Formula & Space group & Case & Method & Result \\
\hline
Cu$_2$HgSnS$_2$Se$_2$ & C2 & - & GAM & average volume per atom 25 Å^3/atom \\
CoPt6Fe5 & Cmmm & at 7.5 GPa & EAM (force field) & average volume per atom 12 Å^3/atom \\
ordered Cd$_{0.5}$Zn$_{0.5}$Te & Pna2$_1$ & - & DFT-PBEsol & average electron effective mass 0.07 m_e \\
Pb$_2$SnHf$_3$O$_9$ & Cmmm & - & DFT-HSE06 & computed lowest direct band-gap energy E$_{dir}$ 3.175 eV; median optical excitation energy 7.022 eV \\